YInAlN3 (space group P3m1), -3% biaxial strain in the (0001) plane by GGA-PBEsol => lattice constant a 3.134 Å, lattice constant c 7.900 Å, density 6.738 g/cm³, mean distance to the nearest neighbour 2.199 Å, shortest distance from Al to its first shell of neighbours 2.111 Å, longest distance from Al to its first shell of neighbours 2.132 Å